Simulation summary

crystal  symmetry  method  DOS within ~0.4 eV of E_F [states/eV per atom]  highest Γ-point phonon frequency of the simulation cell [1/cm]
tetragonal ZnCuO₂  P4/mmm  rev-vdW-DF2  0.379  451.9